[RPBE] GaZnAg6 (P4/mmm, tetragonal), (112)-oriented surface (remark: on (112), next to Ag and Ga, at a higher saddle than the lowest, with the bond at 1.77 Å): ETS for O2 dissociation in RPBE = -0.249 eV
[RPBE] Zn2Pd2Ba (I4/mmm, tetragonal), (103)-oriented surface (remark: on (103), next to Ba and Pd, at a higher saddle than the lowest, with the bond at 1.46 Å): ETS for O2 dissociation in RPBE = -1.88 eV
[RPBE] Zn6Ag6Nd (Immm, orthorhombic), (011)-oriented surface (remark: on the Zn side of (011), next to Zn, at a higher saddle than the lowest, with the bond at 1.53 Å): ETS for O2 dissociation in RPBE = -1.052 eV